First-principles data

Within HSE06, monoclinic SnTi₂ZrZn₂O₁₀ (Cm, monoclinic) is found to have an energy of mixing ΔE_mix (reference states: Zn₂ZrTi₃O₁₀ and Zn₂ZrSn₃O₁₀, both in space group Cm) of 19.96 meV/atom.
Within r2SCAN, monoclinic Sn₂TiZrZn₂O₁₀ (Cm, monoclinic) is found to have an energy of mixing ΔE_mix (reference states: Zn₂ZrTi₃O₁₀ and Zn₂ZrSn₃O₁₀, both in space group Cm) of 17.31 meV/atom.